Calculated properties

Within r2SCAN+U, monoclinic ScFe3O6 [P21, no. 4] is found to have a ΔHf of -2.21 eV per atom. Within r2SCAN+rVV10, Ta2SbO7 [P1] is found to have a ΔHf of -2.65 eV per atom. tetragonal VNb9O25 [P4/n, no. 85] was studied in r2SCAN+rVV10, where its ΔHf equals -2.90 eV per atom. trigonal InBi3Se6 [P3m1, no. 156] was studied in r2SCAN+rVV10, where its ΔHf equals -0.48 eV per atom. Within r2SCAN+rVV10, rhombohedral C12N [R-3, no. 148] is found to have a ΔHf of 0.06 eV per atom. Within r2SCAN+rVV10, orthorhombic ErOHSe [Pnma, no. 62] is found to have a ΔHf of -2.22 eV per atom. Within r2SCAN meta-GGA, In5AlO4 [P2/m] is found to have a ΔHf of -1.53 eV per atom. tetragonal Co2SrGeO6 [I4mm, no. 107] was studied in r2SCAN+U, where its ΔHf equals -1.73 eV per atom. Nb2Mn3Si [P63/mmc] was studied in r2SCAN meta-GGA, where its ΔHf equals -0.31 eV per atom. tetragonal Pd2Fe4Ba3As6 [I4/mmm, no. 139] was studied in r2SCAN meta-GGA, where its ΔHf equals -0.70 eV per atom. orthorhombic Bi4O5S [Ccc2, no. 37] was studied in r2SCAN meta-GGA, where its ΔHf equals -1.15 eV per atom. monoclinic Al2Co3Mn3Y4 [C2/m, no. 12] was studied in r2SCAN meta-GGA, where its ΔHf equals -0.19 eV per atom. Within r2SCAN meta-GGA, Ir4Si3 [R-3m] is found to have a ΔHf of -0.59 eV per atom. orthorhombic Sn2Co2Ge [Fmmm, no. 69] was studied in r2SCAN meta-GGA, where its ΔHf equals 0.05 eV per atom. tetragonal BeMn2 [I4/mcm, no. 140] was studied in DFT (PBEsol), where its ΔHf equals -0.08 eV per atom. monoclinic AuSbO4 [P21/m, no. 11] was studied in r2SCAN meta-GGA, where its ΔHf equals -0.87 eV per atom. hexagonal SnFe6Sb [P-6m2, no. 187] was studied in r2SCAN meta-GGA, where its ΔHf equals 0.07 eV per atom. tetragonal Mg2SiO4 (dimagnesium silicate) [I-4, no. 82] was studied in r2SCAN meta-GGA, where its ΔHf equals -2.92 eV per atom. As measured, Mg2SiO4 (forsterite, Pnma) has a formation enthalpy of -519.8 kcal/mol. Within r2SCAN meta-GGA, tetragonal Cu11Pd3Ni4Co6 [I4/mmm, no. 139] is found to have a ΔHf of -0.03 eV per atom. Within r2SCAN+rVV10, tetragonal NiBSb2 [P-4m2, no. 115] is found to have a ΔHf of -0.05 eV per atom. Within r2SCAN+U, orthorhombic FeZnO2 [Amm2, no. 38] is found to have a ΔHf of -1.52 eV per atom. tetragonal ScCa4AsS4 [I4/mmm, no. 139] was studied in r2SCAN meta-GGA, where its ΔHf equals -2.24 eV per atom. Within HSE06 hybrid DFT, hexagonal V6SiO8 [P63mc, no. 186] is found to have a ΔHf of -2.49 eV per atom. Within r2SCAN meta-GGA, rhombohedral PdTe2 (palladium ditelluride) [R-3m, no. 166] is found to have a ΔHf of -0.29 eV per atom. Experiment gives PdTe2 (P-3m1) a formation enthalpy of -75.75 kJ/mol (298.15 K, solution calorimetry).